First-principles data

Q: What does optB88-vdW give for trigonal Zn2BaAs2 (P-3m1) ((0001) in-plane biaxial strain of +2%)?
A: The E(ε) − E(0) is 5.426 meV/atom and the average of the two in-plane principal stresses (tension taken as positive) is 1.769 GPa.

Task: estimate the PET-MAD-S 1.6 (machine-learned potential) result for rhombohedral Cd2Pb3S3Te2 (R3m) (-1.5% axial strain in the [1-100] direction).
Answer: E(ε) − E(0) 0.859 meV/atom and axial stress under uniaxial loading (tensile positive) -0.665 GPa

Q: What does PBEsol give for monoclinic Zn2CaCs2S4 (C2/m) (-1% axial strain in the [010] direction)?
A: The E(ε) − E(0) is 0.497 meV/atom and the axial stress under uniaxial loading (tensile positive) is -0.624 GPa.

Task: estimate the PBEsol result for orthorhombic Ge4SPoTe2 (Fmm2) ((001) in-plane biaxial strain of +0.8%).
Answer: E(ε) − E(0) 1.018 meV/atom and average of the two in-plane principal stresses (tension taken as positive) 0.853 GPa

Q: What does GAM give for trigonal Au2Mg2Ca3P4 (P-3m1) (applied [0001]–[1-100] shear of +2.4%)?
A: The E(ε) − E(0) is 1.079 meV/atom and the σ_shear is 0.682 GPa.

Task: estimate the GFN1-xTB (tight binding) result for trigonal MgPb5Se3Te3 (P3m1) ((11-20) in-plane biaxial strain of -1.5%).
Answer: E(ε) − E(0) 4.269 meV/atom and average of the two in-plane principal stresses (tension taken as positive) -1.717 GPa

Q: What does PET-OMat-S (machine-learned potential) give for tetragonal Ni2MnAs (P4/mmm) ((001) in-plane biaxial strain of -1.6%)?
A: The E(ε) − E(0) is 2.783 meV/atom and the average of the two in-plane principal stresses (tension taken as positive) is -2.295 GPa.

Task: estimate the MACE-MPA-0 (machine-learned potential) result for orthorhombic PbAu2Ag (Cmc21) ((100) in-plane biaxial strain of -1.5%).
Answer: E(ε) − E(0) 1.034 meV/atom and average of the two in-plane principal stresses (tension taken as positive) -0.480 GPa

Task: estimate the r2SCAN result for corundum-type Ta2Mg4O9 ((0001) in-plane biaxial strain of -0.75%).
Answer: E(ε) − E(0) 1.578 meV/atom and average of the two in-plane principal stresses (tension taken as positive) -2.862 GPa

Q: What does CHGNet 0.3.0 (machine-learned potential) give for TiO2(B) (C2/m) (+1% uniaxial strain along [100], other dimensions held)?
A: The E(ε) − E(0) is 0.916 meV/atom and the axial stress under uniaxial loading (tensile positive) is 2.338 GPa.

Q: What does HSE06 give for Au (Fm-3m) (+1.5% biaxial strain in the (111) plane) (remark: doubtful)?
A: The E(ε) − E(0) is 3.508 meV/atom.

Q: What does PBEsol give for AlGa4NP4 (R3m) (-1.5% biaxial strain in the (0001) plane)?
A: The E(ε) − E(0) is 5.536 meV/atom and the average of the two in-plane principal stresses (tension taken as positive) is -3.301 GPa.